{"compound": "tetragonal RbPt₅Ge₂(001) slab", "space_group": "P4/mmm", "method": "DFT-PBEsol", "E_vac − E_F [eV]": 1.26}
{"compound": "V5InC2", "space_group": "Immm", "system": "(015) surface", "method": "DFT-r2SCAN", "E_vac − E_F [eV]": 4.03}
{"compound": "hexagonal TiPtAl(10-13) slab", "space_group": "P6₃/mmc", "method": "DFT-PBEsol", "E_vac − E_F [eV]": 4.26}
{"compound": "Sr5YO6", "space_group": "C2/m", "system": "(10-1) surface", "method": "DFT-r2SCAN", "E_vac − E_F [eV]": 3.09}
{"compound": "trigonal HfTiInN(01-11) slab", "space_group": "P-3m1", "method": "r2SCAN+rVV10", "E_vac − E_F [eV]": 4.02}
{"compound": "orthorhombic NbMnB₃(010) slab", "space_group": "Cmcm", "system": "NSP calculation", "method": "DFT-r2SCAN", "E_vac − E_F [eV]": 4.56}
{"compound": "ZrCoCu", "space_group": "Imma", "system": "(301) surface", "method": "DFT-r2SCAN", "E_vac − E_F [eV]": 3.82}
{"compound": "trigonal Pd₂AuTe₆(11-20) slab", "space_group": "P-31m", "method": "r2SCAN+rVV10", "E_vac − E_F [eV]": 4.65}
{"compound": "YCu4Si2", "space_group": "Cmmm", "system": "(041) surface", "method": "DFT-r2SCAN", "E_vac − E_F [eV]": 4.20}
{"compound": "GdZrCu4Si4", "space_group": "P4/mmm", "system": "(103) surface", "method": "DFT-r2SCAN", "E_vac − E_F [eV]": 4.17}
{"compound": "tetragonal CeFe₂Si₂(001) slab", "space_group": "I4/mmm", "method": "DFT-r2SCAN", "E_vac − E_F [eV]": 2.50}
{"compound": "hexagonal ZrTiAl(11-24) slab", "space_group": "P6₃/mmc", "method": "r2SCAN+rVV10", "E_vac − E_F [eV]": 3.94}
{"compound": "monoclinic Pt₃Ge(11-1) slab", "space_group": "C2/m", "method": "DFT-r2SCAN", "E_vac − E_F [eV]": 5.24}
{"compound": "rhombohedral Li₄YAs₂(10-17) slab", "space_group": "R-3m", "method": "DFT-r2SCAN", "E_vac − E_F [eV]": 3.37}
{"compound": "orthorhombic BaAg₄Ga₂(150) slab", "space_group": "Cmmm", "method": "DFT-r2SCAN", "E_vac − E_F [eV]": 3.52}
{"compound": "hexagonal Cu₂ZrSn(21-30) slab", "space_group": "P6₃/mmc", "method": "DFT-PBEsol", "E_vac − E_F [eV]": 4.62}
{"compound": "cubic Hf₂MoIn(331) slab", "space_group": "Fm-3m", "method": "DFT-r2SCAN", "E_vac − E_F [eV]": 4.23}
{"compound": "W5Si3-type Cr₅Si₃(112) slab", "system": "NSP calculation", "method": "DFT-r2SCAN", "E_vac − E_F [eV]": 4.38}
{"compound": "tetragonal Nb₄NiSi(201) slab", "space_group": "P4/mcc", "system": "NSP calculation", "method": "DFT-r2SCAN", "E_vac − E_F [eV]": 3.91}
{"compound": "tetragonal Zr₂Co₂In(111) slab", "space_group": "P4/mbm", "method": "DFT-r2SCAN", "E_vac − E_F [eV]": 3.83}
{"compound": "MgTi4N5", "space_group": "Immm", "system": "(105) surface", "method": "DFT-r2SCAN", "E_vac − E_F [eV]": 2.83}
{"compound": "YHf5N4", "space_group": "C2/m", "system": "(11-2) surface", "method": "DFT-r2SCAN", "E_vac − E_F [eV]": 3.07}
{"compound": "orthorhombic ZrPdGa₂(101) slab", "space_group": "Pnma", "method": "DFT-r2SCAN", "E_vac − E_F [eV]": 4.24}
{"compound": "hexagonal Hf₂Ta₂Al₃(11-21) slab", "space_group": "P6/mmm", "method": "DFT-r2SCAN", "E_vac − E_F [eV]": 4.24}